First-principles data

compound & case & functional & remark & transition-state energy relative to that on the clean surface, both referenced to the gas phase [eV] \\
\hline
the reaction CH3CH2OH* → CH3CHOH* + H* on Ru(0001) precovered with 1.3 cod per nm² & 1.59 nm² cell, cod: 1,5-cyclooctadiene & rev-vdW-DF2 & this method missed its lab check on clean surfaces' barriers; it binds differently on the clean surface; the clean surface's cell may differ in width & 0.28 \\
decomposition of surface-bound CH3OH to surface-bound CH3O and H on Mo(321) with 1.2 coadsorbed C6H6 per nm² & 1.67 nm² surface supercell & RPBE//rev-vdW-DF2 & the clean surface's cell may differ in width & 0.14 \\